Relaxed structures from a DFT study of a vacancy of Sb in GaSb (F-43m)

They can include metastable forms and reference structures, such as a clean host or a free molecule. Learned potentials proposed many of the starting structures, and made any amorphous part.

A periodic cell (Ga128Sb127, charge +1), relaxed in r2SCAN:
255
Lattice="-12.2643 12.2643 12.2643 12.2643 -12.2643 12.2643 12.2643 12.2643 -12.2643" pbc="T T T"
Ga 9.193 9.203 -9.194
Ga 12.261 12.261 -9.194
Ga 9.201 15.322 -9.183
Sb 10.72 7.666 -7.661
Sb 13.794 10.728 -7.66
Sb 7.661 16.86 -7.663
Sb 7.679 10.731 -7.639
Sb 10.737 13.781 -7.64
Ga 9.185 6.134 -6.129
Ga 12.227 9.228 -6.134
Ga 9.222 12.261 -6.088
Ga 6.129 15.327 -6.131
Sb 10.72 4.602 -4.598
Sb 7.62 7.648 -4.615
Sb 13.743 7.633 -4.631
Sb 7.657 13.787 -4.591
Sb 10.754 10.718 -4.518
Ga 15.563 8.952 -3.312
Ga 9.193 3.07 -3.06
Ga 15.326 3.062 -3.06
Ga 6.112 6.123 -3.062
Ga 9.154 9.163 -3.101
Ga 6.125 12.253 -3.057
Ga 9.222 15.284 -3.064
Ga 6.14 18.379 -3.069
Ga 3.067 21.455 -3.068
Ga 12.227 6.129 -3.036
Ga 12.352 11.796 -2.602
Sb 4.605 1.54 -1.532
Sb 10.724 1.534 -1.528
Sb 16.863 1.532 -1.531
Sb 1.532 4.591 -1.53
Sb 7.679 4.625 -1.533
Sb 13.794 4.604 -1.536
Sb 4.588 7.663 -1.529
Sb 10.754 7.746 -1.546
Sb 7.668 10.73 -1.534
Sb 10.755 13.713 -1.522
Sb 4.588 13.797 -1.538
Sb 7.679 16.835 -1.534
Sb 4.605 19.92 -1.535
Ga 12.352 9.661 -0.467
Ga 3.068 0.005 0.001
Ga 9.189 0.001 0.004
Ga 15.332 0 0.005
Ga 21.453 0.003 0.001
Ga -0.001 3.059 0.002
Ga 6.14 3.081 0.002
Ga 12.261 3.07 -0.003
Ga 18.383 3.075 0.004
Ga 3.06 6.127 0.006
Ga 9.222 6.176 -0.003
Ga 15.271 6.164 0.024
Ga 0.007 9.184 0.012
Ga 6.125 9.207 -0.01
Ga 3.062 12.264 0
Ga 9.155 12.297 0.033
Ga 0.005 15.338 0.001
Ga 6.112 15.337 -0.005
Ga 3.058 18.404 -0.001
Sb 13.715 7.886 1.31
Sb 10.755 10.741 1.45
Sb 4.599 -1.531 1.532
Sb 16.869 -1.532 1.54
Sb 22.988 -1.529 1.535
Sb 1.532 1.529 1.538
Sb 7.659 1.54 1.539
Sb 13.796 1.537 1.53
Sb 19.924 1.538 1.541
Sb -1.53 4.586 1.546
Sb 4.593 4.595 1.54
Sb 10.737 4.623 1.517
Sb 16.842 4.621 1.526
Sb 7.657 7.673 1.524
Sb -1.522 10.725 1.541
Sb 4.588 10.725 1.533
Sb 1.529 13.798 1.534
Sb 7.62 13.812 1.548
Sb -1.53 16.868 1.534
Sb 4.587 16.87 1.53
Sb 1.527 19.937 1.533
Sb 1.526 7.636 1.56
Ga 12.276 6.25 2.947
Ga 9.222 9.2 3.02
Ga 15.271 9.173 3.032
Ga 3.062 -3.06 3.063
Ga 6.118 0.004 3.076
Ga 12.264 0.002 3.06
Ga 18.405 0.001 3.082
Ga 3.059 3.061 3.079
Ga 9.201 3.081 3.059
Ga 15.323 3.078 3.062
Ga 0.002 6.085 3.111
Ga 6.129 6.133 3.064
Ga 18.387 6.13 3.066
Ga -3.056 9.19 3.071
Ga 3.06 9.19 3.069
Ga 12.228 12.232 3.066
Ga 0.005 12.264 3.074
Ga 6.112 12.259 3.073
Ga -3.055 15.338 3.074
Ga 3.067 15.328 3.065
Ga 9.185 15.325 3.062
Ga -0.003 18.406 3.07
Ga 6.135 18.39 3.058
Sb 13.786 4.669 4.527
Sb 7.674 -1.526 4.591
Sb 13.797 -1.531 4.592
Sb 4.577 1.525 4.622
Sb 10.735 1.545 4.586
Sb 16.858 1.539 4.596
Sb 7.661 4.6 4.596
Sb -1.53 7.651 4.611
Sb 4.593 7.656 4.601
Sb 10.737 7.679 4.573
Sb 16.842 7.67 4.575
Sb -4.59 10.721 4.607
Sb 1.532 10.726 4.605
Sb 7.679 10.729 4.572
Sb 13.793 10.732 4.592
Sb -1.53 13.798 4.605
Sb 4.587 13.794 4.606
Sb 10.721 13.794 4.593
Sb 1.525 16.86 4.596
Sb 7.663 16.862 4.599
Sb 1.522 4.527 4.67
Ga 15.331 -6.132 6.133
Ga 6.16 -3.09 6.111
Ga 12.27 -3.069 6.123
Ga 18.376 -3.063 6.124
Ga 9.208 0.005 6.126
Ga 15.325 0.006 6.128
Ga 6.123 3.066 6.131
Ga 12.267 3.11 6.086
Ga -3.064 6.115 6.139
Ga 3.059 6.117 6.136
Ga 9.201 6.138 6.116
Ga 15.323 6.135 6.118
Ga -0.001 9.194 6.137
Ga 6.14 9.194 6.115
Ga 12.261 9.199 6.127
Ga -3.063 12.269 6.14
Ga 3.058 12.262 6.14
Ga 9.194 12.257 6.126
Ga -6.13 15.334 6.139
Ga -0.003 15.334 6.142
Ga 6.135 15.321 6.127
Ga 3.087 18.377 6.114
Ga 3.007 0.023 6.165
Ga 0.012 2.946 6.25
Sb 4.629 -1.494 7.636
Sb 13.791 1.559 7.637
Sb 7.685 -4.603 7.662
Sb 13.794 -4.602 7.663
Sb 10.742 -1.53 7.656
Sb 16.852 -1.53 7.664
Sb 7.672 1.539 7.657
Sb -1.527 4.572 7.68
Sb 4.577 4.574 7.671
Sb 10.734 4.61 7.652
Sb 16.858 4.6 7.657
Sb -4.605 7.656 7.658
Sb 1.531 7.658 7.667
Sb 7.659 7.657 7.657
Sb 13.796 7.666 7.659
Sb -7.666 10.727 7.665
Sb -1.534 10.728 7.669
Sb 4.605 10.728 7.657
Sb 10.724 10.724 7.663
Sb -4.601 13.797 7.67
Sb 1.527 13.797 7.673
Sb 7.664 13.791 7.663
Sb 4.6 16.852 7.666
Sb 1.451 1.309 7.887
Ga 6.16 -6.154 9.175
Ga 12.27 -6.143 9.196
Ga 9.227 -3.075 9.19
Ga 15.326 -3.068 9.197
Ga 6.179 -0.013 9.209
Ga 12.272 0.011 9.185
Ga 3.007 3.032 9.174
Ga 9.208 3.07 9.191
Ga 15.325 3.069 9.191
Ga -0.003 6.126 9.2
Ga 6.118 6.12 9.193
Ga 12.264 6.136 9.195
Ga -3.076 9.195 9.193
Ga 3.067 9.196 9.192
Ga 9.188 9.192 9.196
Ga -6.135 12.263 9.2
Ga -0.006 12.264 9.207
Ga 6.129 12.261 9.197
Ga 12.258 12.254 9.197
Ga 9.202 15.321 9.191
Sb 7.674 -7.674 10.739
Sb 10.742 -4.609 10.735
Sb 7.709 -1.534 10.731
Sb 13.794 -1.534 10.731
Sb 10.742 1.54 10.726
Sb 4.629 1.561 10.691
Sb 1.529 4.592 10.733
Sb 7.675 4.606 10.722
Sb 13.796 4.604 10.727
Sb -1.54 7.662 10.725
Sb 4.599 7.664 10.728
Sb 10.73 7.668 10.728
Sb -10.728 10.73 10.731
Sb -4.603 10.73 10.731
Sb 1.537 10.73 10.731
Sb 7.662 10.73 10.731
Sb 10.73 13.792 10.733
Sb 4.629 -4.629 10.771
Ga -0.037 3.065 12.232
Ga 9.208 -6.139 12.271
Ga 6.179 -3.056 12.252
Ga 9.227 0.006 12.271
Ga 6.16 3.086 12.286
Ga -3.071 6.126 12.257
Ga 3.062 6.133 12.257
Ga 9.202 6.139 12.27
Ga -6.135 9.197 12.262
Ga -0.006 9.196 12.255
Ga 6.129 9.199 12.264
Ga 12.259 9.206 12.265
Ga 3.301 0.243 12.508
Sb 7.672 -4.608 13.804
Sb 4.629 -1.574 13.826
Sb 7.684 1.534 13.799
Sb 1.481 1.563 13.828
Sb -1.543 4.593 13.795
Sb 4.6 4.607 13.795
Sb -4.601 7.663 13.791
Sb 1.527 7.663 13.788
Sb 7.663 7.669 13.798
Sb -1.535 10.732 13.793
Ga 3.086 3.083 15.348
Ga -0.003 6.126 15.319
Ga 6.135 6.138 15.335
Ga -3.063 9.191 15.322
Ga 3.058 9.198 15.321
Ga 6.16 0.021 15.351
Sb 4.6 1.53 16.872
Sb 1.525 4.601 16.866
Sb 7.663 4.597 16.862
Sb -7.664 7.666 16.853
Sb -1.53 7.662 16.857
Sb 4.587 7.666 16.855
Ga 6.118 -3.072 18.385
Ga 3.062 -0.008 18.398
Ga -0.003 3.054 18.391
Ga -3.055 6.121 18.387
Sb 1.527 1.523 19.929
Sb -1.53 4.591 19.927
Sb 4.587 4.59 19.931
Ga 3.058 3.056 21.463

A periodic cell (Ga128Sb127, charge +1), relaxed in HSE06:
255
Lattice="-12.2812 12.2812 12.2812 12.2812 -12.2812 12.2812 12.2812 12.2812 -12.2812" pbc="T T T"
Ga 12.277 12.283 -9.216
Sb 10.75 7.688 -7.69
Sb 10.739 13.81 -7.678
Sb 7.675 16.881 -7.677
Ga 9.223 6.146 -6.147
Ga 12.281 9.217 -6.144
Ga 9.202 12.276 -6.143
Ga 6.138 15.349 -6.141
Sb 10.759 4.614 -4.611
Sb 7.69 7.686 -4.614
Sb 13.816 7.682 -4.61
Sb 4.606 10.746 -4.608
Sb 10.747 10.751 -4.608
Sb 7.673 13.816 -4.605
Sb 4.606 16.886 -4.602
Ga 9.244 3.079 -3.061
Ga 15.348 3.07 -3.07
Ga 12.288 6.15 -3.069
Ga 18.4 6.149 -3.075
Ga 9.217 9.221 -3.064
Ga 6.138 12.283 -3.07
Ga 3.072 15.352 -3.064
Ga 9.202 15.356 -3.068
Ga 6.127 18.432 -3.065
Ga 21.441 3.105 -3.033
Ga 6.176 6.166 -3.048
Ga 3.341 3.35 -2.79
Sb 10.759 1.53 -1.526
Sb 7.698 4.608 -1.532
Sb 13.813 4.606 -1.534
Sb 19.908 4.623 -1.517
Sb 4.608 7.685 -1.536
Sb 10.751 7.682 -1.533
Sb 16.874 7.684 -1.537
Sb 7.675 10.751 -1.534
Sb 4.611 13.818 -1.528
Ga 9.223 -0.007 0.006
Ga 6.176 3.092 0.026
Ga 12.288 3.071 0.01
Ga 18.4 3.065 0.009
Ga 9.224 6.15 0.01
Ga 15.352 6.138 -0.002
Ga 3.092 6.163 0.023
Ga 6.144 9.219 0.005
Ga 12.28 9.222 0.004
Ga 3.063 12.282 -0.01
Ga 9.206 12.288 0.005
Ga 6.148 15.354 0.015
Ga 3.063 18.437 -0.004
Sb 10.75 -1.55 1.548
Sb 1.533 1.537 1.53
Sb 7.69 1.526 1.546
Sb 13.816 1.531 1.542
Sb 19.969 1.534 1.51
Sb 4.609 4.604 1.545
Sb 10.751 4.607 1.542
Sb 16.874 4.603 1.544
Sb 1.528 7.68 1.54
Sb 7.674 7.675 1.535
Sb 13.809 7.67 1.53
Sb -1.531 10.744 1.529
Sb 4.593 10.748 1.526
Sb 10.736 10.747 1.54
Sb 1.535 13.82 1.528
Sb 4.6 16.895 1.532
Sb 1.523 20.031 1.46
Sb 7.688 13.817 1.561
Ga 0.004 18.469 3.023
Ga 6.127 -0.005 3.06
Ga 12.281 -0.004 3.076
Ga 18.429 -0.003 3.055
Ga 3.068 3.063 3.073
Ga 9.217 3.076 3.081
Ga 15.344 3.069 3.08
Ga 21.487 3.063 3.066
Ga -0.001 6.129 3.066
Ga 6.144 6.145 3.079
Ga 12.28 6.144 3.082
Ga 18.426 6.132 3.065
Ga -3.057 9.201 3.061
Ga 3.071 9.213 3.073
Ga 9.197 9.214 3.074
Ga 0.007 12.28 3.061
Ga 6.119 12.286 3.061
Ga 12.246 12.312 3.066
Ga -3.058 15.358 3.065
Ga 3.065 15.359 3.066
Ga 6.138 18.42 3.072
Ga 3.063 21.496 3.055
Sb 1.535 -1.533 4.599
Sb 7.67 -1.544 4.598
Sb 13.816 -1.542 4.608
Sb 19.952 -1.543 4.597
Sb 4.606 1.532 4.605
Sb 10.747 1.532 4.611
Sb 16.892 1.533 4.599
Sb 1.53 4.596 4.605
Sb 7.675 4.606 4.611
Sb 13.811 4.605 4.615
Sb -1.531 7.669 4.604
Sb 4.593 7.667 4.607
Sb 10.736 7.68 4.607
Sb 16.89 7.666 4.607
Sb -4.584 10.742 4.602
Sb 1.532 10.745 4.605
Sb 7.626 10.728 4.587
Sb 13.761 10.707 4.568
Sb -1.522 13.821 4.596
Sb 4.594 13.821 4.604
Sb -4.597 16.894 4.598
Sb 1.529 16.915 4.577
Sb 7.667 16.878 4.614
Sb 10.761 13.798 4.682
Ga 6.148 -3.086 6.138
Ga 12.277 -3.075 6.142
Ga 18.409 -3.081 6.136
Ga 3.072 -0.006 6.139
Ga 9.202 -0.002 6.136
Ga 15.353 -0.001 6.135
Ga -0.005 3.06 6.14
Ga 6.138 3.07 6.143
Ga -3.064 6.13 6.135
Ga 3.063 6.131 6.142
Ga 9.206 6.145 6.148
Ga 15.349 6.138 6.147
Ga -6.106 9.185 6.119
Ga 0.007 9.201 6.139
Ga 6.119 9.202 6.146
Ga 9.16 12.244 6.105
Ga -3.038 12.272 6.132
Ga 3.066 12.28 6.14
Ga 6.132 15.342 6.15
Ga 0.01 15.364 6.128
Ga 3.065 18.426 6.132
Ga 12.276 3.071 6.151
Ga 12.245 9.206 6.173
Ga -6.087 15.338 6.154
Sb -7.635 16.923 7.634
Sb 7.688 -4.632 7.675
Sb 13.814 -4.611 7.678
Sb 4.611 -1.543 7.673
Sb 10.739 -1.538 7.67
Sb 1.54 1.535 7.676
Sb 7.673 1.535 7.676
Sb 13.821 1.535 7.676
Sb -1.534 4.599 7.678
Sb 4.611 4.612 7.678
Sb 10.739 4.607 7.681
Sb -4.592 7.664 7.685
Sb 1.535 7.669 7.68
Sb 7.688 7.701 7.677
Sb 13.814 7.68 7.674
Sb -7.636 10.709 7.718
Sb -1.522 10.736 7.681
Sb 4.594 10.744 7.681
Sb 10.762 10.822 7.659
Sb -4.556 13.816 7.676
Sb 1.532 13.816 7.676
Sb 7.677 13.816 7.676
Sb 4.594 16.888 7.671
Ga 12.246 -6.136 9.179
Ga 3.063 -3.061 9.21
Ga 9.206 -3.075 9.204
Ga 15.349 -3.068 9.204
Ga -0.005 0.009 9.212
Ga 6.138 -0.001 9.209
Ga 12.276 -0.001 9.201
Ga 3.072 3.076 9.212
Ga 9.202 3.072 9.216
Ga 0 6.134 9.214
Ga 12.277 6.145 9.209
Ga 6.148 6.155 9.214
Ga -3.058 9.205 9.218
Ga 3.065 9.206 9.219
Ga 15.289 9.245 9.236
Ga 9.232 9.254 9.208
Ga -6.087 12.294 9.198
Ga 0.01 12.268 9.224
Ga 6.132 12.29 9.202
Sb 10.736 -4.61 10.745
Sb 1.53 -1.526 10.747
Sb 7.675 -1.537 10.741
Sb 13.811 -1.536 10.737
Sb -1.542 1.54 10.748
Sb 4.606 1.538 10.746
Sb 10.747 1.537 10.74
Sb 13.816 4.612 10.743
Sb -7.697 7.701 10.738
Sb 10.752 7.702 10.73
Sb 7.667 10.754 10.738
Sb 4.594 13.811 10.747
Sb 13.761 -7.638 10.784
Sb -4.611 4.612 10.754
Sb 1.535 4.602 10.753
Sb 7.67 4.613 10.753
Sb -1.531 7.663 10.76
Sb 4.6 7.672 10.755
Sb -4.597 10.738 10.754
Sb 1.529 10.717 10.775
Sb -7.636 13.774 10.783
Ga 12.295 9.335 12.156
Ga -9.273 12.256 12.247
Ga 9.232 12.284 12.238
Ga 12.245 -9.244 12.286
Ga 9.197 -6.144 12.278
Ga 6.144 -3.076 12.273
Ga 12.28 -3.075 12.27
Ga 3.068 0.006 12.279
Ga 9.217 -0.006 12.271
Ga -0.004 3.068 12.286
Ga 6.127 3.075 12.292
Ga 12.281 3.073 12.275
Ga -3.067 6.133 12.298
Ga 3.063 6.136 12.297
Ga 9.215 6.157 12.274
Ga -6.149 9.21 12.282
Ga 0.004 9.163 12.329
Ga 6.138 9.212 12.28
Ga 3.065 12.273 12.286
Sb 10.736 -7.678 13.812
Sb 7.674 -4.605 13.817
Sb 4.608 -1.534 13.807
Sb 1.532 1.533 13.821
Sb 7.69 1.544 13.805
Sb -1.529 4.589 13.843
Sb 4.584 4.597 13.842
Sb 10.75 4.619 13.804
Sb -4.609 7.673 13.818
Sb 7.672 7.678 13.814
Sb 4.6 10.737 13.82
Sb -7.697 10.754 13.791
Sb 10.752 10.762 13.79
Sb 1.523 7.6 13.892
Ga 3.092 -3.093 15.329
Ga 6.176 -0.022 15.326
Ga 9.215 9.218 15.334
Ga -3.049 3.067 15.395
Ga 3.008 3.094 15.385
Ga 6.132 6.141 15.351
Ga -3.067 9.194 15.359
Ga 3.063 9.195 15.356
Ga 0.013 6.015 15.476
Sb 4.646 1.577 16.85
Sb -1.529 7.649 16.903
Sb 4.584 7.65 16.894
Sb -7.681 7.679 16.878
Sb 1.45 4.374 17.118
Ga 3.341 -0.28 18.143
Ga -3.049 6.097 18.425
Ga 3.008 6.106 18.398
Ga 0.054 2.601 18.891
Sb -1.52 4.529 19.976
Ga 0.056 0.472 21.02
Sb 1.449 -1.303 22.795
Sb -1.52 1.551 22.951

A periodic cell (Ga128Sb127, charge +1), relaxed in DD-r2SCAN (6.5% exact exchange):
255
Lattice="-12.2437 12.2437 12.2437 12.2437 -12.2437 12.2437 12.2437 12.2437 -12.2437" pbc="T T T"
Sb 10.716 7.665 -7.666
Sb 10.706 13.769 -7.654
Ga 9.194 6.127 -6.128
Ga 12.243 9.189 -6.125
Ga 9.173 12.239 -6.123
Sb 10.725 4.6 -4.596
Sb 7.663 7.661 -4.6
Sb 13.773 7.659 -4.595
Sb 10.712 10.718 -4.593
Sb 7.649 13.774 -4.591
Sb 4.591 16.835 -4.588
Ga 9.213 3.069 -3.053
Ga 15.3 3.062 -3.06
Ga 12.25 6.131 -3.059
Ga 18.344 6.13 -3.065
Ga 9.187 9.192 -3.055
Ga 6.119 12.246 -3.06
Ga 3.062 15.306 -3.055
Ga 9.173 15.309 -3.059
Ga 6.108 18.376 -3.056
Ga 21.38 3.095 -3.026
Ga 6.152 6.144 -3.039
Ga 3.307 3.318 -2.804
Sb 10.725 1.526 -1.521
Sb 7.673 4.594 -1.527
Sb 13.771 4.593 -1.529
Sb 19.849 4.608 -1.514
Sb 4.593 7.662 -1.532
Sb 10.717 7.659 -1.529
Sb 16.822 7.661 -1.532
Sb 7.651 10.719 -1.529
Sb 4.597 13.776 -1.523
Ga 9.194 -0.007 0.006
Ga 6.152 3.083 0.023
Ga 12.25 3.062 0.009
Ga 18.344 3.057 0.008
Ga 3.081 6.141 0.02
Ga 9.195 6.131 0.01
Ga 15.305 6.121 -0.001
Ga 6.125 9.191 0.005
Ga 12.241 9.194 0.005
Ga 3.053 12.245 -0.009
Ga 9.177 12.251 0.005
Ga 6.129 15.307 0.016
Ga 3.053 18.38 -0.004
Sb 10.716 -1.544 1.543
Sb 1.527 1.532 1.525
Sb 7.663 1.522 1.54
Sb 13.773 1.527 1.537
Sb 19.909 1.53 1.504
Sb 4.593 4.59 1.54
Sb 10.717 4.593 1.537
Sb 16.822 4.59 1.539
Sb 13.766 7.649 1.528
Sb 1.522 7.656 1.534
Sb 7.65 7.652 1.53
Sb 4.578 10.715 1.523
Sb 10.702 10.715 1.535
Sb 1.53 13.778 1.524
Sb 4.585 16.844 1.528
Sb 1.518 19.969 1.458
Sb 7.665 13.775 1.557
Ga 18.373 -0.002 3.045
Ga 0.003 18.412 3.015
Ga 3.053 21.431 3.047
Ga -0.004 0.002 3.057
Ga 6.108 -0.005 3.051
Ga 12.243 -0.003 3.067
Ga 3.057 3.054 3.064
Ga 9.187 3.067 3.07
Ga 15.297 3.06 3.07
Ga 21.421 3.054 3.057
Ga -0.003 6.111 3.057
Ga 6.125 6.127 3.069
Ga 12.241 6.126 3.072
Ga 18.368 6.114 3.056
Ga -3.049 9.173 3.052
Ga 3.061 9.184 3.062
Ga 9.169 9.186 3.065
Ga 0.006 12.242 3.052
Ga 6.101 12.248 3.053
Ga 12.207 12.275 3.059
Ga -3.05 15.311 3.056
Ga 3.055 15.312 3.057
Ga 6.118 18.364 3.063
Sb 1.529 -1.528 4.586
Sb 7.647 -1.539 4.585
Sb 13.773 -1.536 4.594
Sb 19.89 -1.537 4.583
Sb 4.591 1.527 4.592
Sb 10.712 1.528 4.596
Sb 16.841 1.528 4.584
Sb 1.524 4.583 4.591
Sb 7.651 4.593 4.597
Sb 13.768 4.592 4.6
Sb 19.894 4.586 4.59
Sb -1.527 7.646 4.59
Sb 4.578 7.644 4.594
Sb 16.836 7.643 4.593
Sb 10.702 7.657 4.593
Sb -4.571 10.71 4.589
Sb 1.527 10.712 4.59
Sb 7.605 10.697 4.575
Sb 13.719 10.681 4.559
Sb -1.519 13.779 4.583
Sb 4.579 13.779 4.591
Sb -4.584 16.843 4.584
Sb 7.644 16.826 4.6
Sb 1.524 16.864 4.563
Sb 4.585 19.899 4.583
Ga 6.129 -3.077 6.12
Ga 12.24 -3.066 6.124
Ga 18.352 -3.071 6.117
Ga 3.062 -0.006 6.121
Ga 9.173 -0.002 6.118
Ga 15.306 -0.001 6.116
Ga -0.006 3.052 6.121
Ga 6.119 3.061 6.124
Ga 12.238 3.062 6.131
Ga 18.362 3.059 6.122
Ga -3.057 6.113 6.116
Ga 3.053 6.113 6.123
Ga 9.177 6.127 6.129
Ga 15.3 6.12 6.129
Ga -6.092 9.161 6.1
Ga 0.006 9.174 6.121
Ga 6.101 9.175 6.126
Ga -3.031 12.236 6.114
Ga 3.056 12.243 6.121
Ga 9.136 12.209 6.088
Ga -6.072 15.293 6.134
Ga 0.008 15.317 6.109
Ga 6.114 15.296 6.131
Ga 3.055 18.37 6.115
Ga 12.207 9.18 6.153
Sb 10.706 -1.533 7.647
Sb 16.835 -1.53 7.65
Sb 10.733 10.792 7.639
Sb 4.579 16.836 7.648
Sb 7.665 -4.618 7.652
Sb 13.77 -4.597 7.655
Sb 4.597 -1.538 7.651
Sb 1.534 1.531 7.653
Sb 7.649 1.531 7.653
Sb 13.778 1.531 7.653
Sb -1.531 4.587 7.655
Sb 4.597 4.599 7.655
Sb 10.706 4.594 7.658
Sb -4.581 7.643 7.661
Sb 1.53 7.646 7.657
Sb 7.665 7.679 7.653
Sb 13.77 7.658 7.651
Sb -7.619 10.683 7.693
Sb -1.519 10.704 7.658
Sb 4.579 10.712 7.658
Sb -4.546 13.774 7.653
Sb 1.527 13.774 7.653
Sb 7.654 13.774 7.653
Ga 12.207 -6.119 9.152
Ga 3.053 -3.052 9.182
Ga 9.177 -3.066 9.176
Ga 15.301 -3.058 9.176
Ga -0.006 0.009 9.184
Ga 6.119 0 9.181
Ga 12.238 -0.001 9.174
Ga 3.062 3.067 9.184
Ga 9.173 3.063 9.188
Ga -0.001 6.116 9.186
Ga 6.129 6.138 9.186
Ga 12.24 6.127 9.181
Ga -3.05 9.177 9.19
Ga 3.055 9.179 9.191
Ga 9.205 9.227 9.18
Ga 15.246 9.215 9.206
Ga 0.008 12.231 9.196
Ga -6.072 12.256 9.171
Ga 6.114 12.253 9.174
Sb 13.72 -7.62 10.746
Sb 10.702 -4.596 10.712
Sb 1.524 -1.522 10.714
Sb 7.651 -1.532 10.708
Sb 13.768 -1.531 10.705
Sb -1.538 1.536 10.716
Sb 4.591 1.534 10.713
Sb 10.712 1.533 10.709
Sb -4.597 4.598 10.722
Sb 1.529 4.589 10.719
Sb 7.647 4.6 10.72
Sb 13.773 4.597 10.711
Sb -1.527 7.64 10.727
Sb 4.585 7.65 10.722
Sb -7.674 7.676 10.707
Sb 10.719 7.679 10.698
Sb -4.584 10.706 10.721
Sb 1.524 10.685 10.742
Sb 7.644 10.722 10.705
Sb -7.619 13.734 10.744
Sb 4.579 13.769 10.715
Ga 12.256 9.305 12.122
Ga 12.207 -9.214 12.247
Ga 9.169 -6.125 12.241
Ga 6.125 -3.066 12.236
Ga 12.241 -3.065 12.233
Ga 3.057 0.007 12.242
Ga 9.187 -0.006 12.235
Ga -0.004 3.059 12.249
Ga 12.243 3.064 12.238
Ga 9.186 6.139 12.237
Ga -6.131 9.182 12.245
Ga 6.118 9.185 12.242
Ga -9.242 12.22 12.211
Ga 3.055 12.236 12.248
Ga 9.205 12.247 12.2
Ga 6.108 3.066 12.254
Ga -3.058 6.115 12.261
Ga 3.053 6.118 12.258
Ga 0.003 9.137 12.29
Sb 10.719 10.729 13.748
Sb 10.702 -7.654 13.77
Sb 7.65 -4.591 13.775
Sb 4.593 -1.529 13.765
Sb 10.717 -1.532 13.768
Sb 1.527 1.529 13.78
Sb 7.663 1.539 13.766
Sb -1.525 4.576 13.801
Sb 4.57 4.585 13.798
Sb 10.716 4.605 13.762
Sb -4.595 7.65 13.777
Sb 1.518 7.579 13.847
Sb 7.649 7.655 13.772
Sb -7.674 10.72 13.751
Sb 4.585 10.705 13.777
Ga 3.081 -3.08 15.286
Ga 6.152 -0.022 15.283
Ga -3.039 3.058 15.349
Ga 3.002 3.084 15.337
Ga 6.113 6.123 15.304
Ga -3.058 9.166 15.312
Ga 3.053 9.169 15.309
Ga 9.186 9.19 15.288
Ga 0.012 6 15.427
Sb 4.624 1.571 16.805
Sb 4.57 7.629 16.842
Sb -1.511 1.517 16.914
Sb -1.525 7.626 16.851
Sb 1.45 4.366 17.061
Ga 3.306 -0.257 18.109
Ga 3.002 6.09 18.342
Ga -3.039 6.078 18.369
Ga 0.074 2.594 18.833
Sb -1.511 4.512 19.91
Sb 4.624 4.622 19.856
Ga 0.074 0.467 20.96
Sb 1.45 -1.305 22.732
Sb -1.511 1.544 22.878
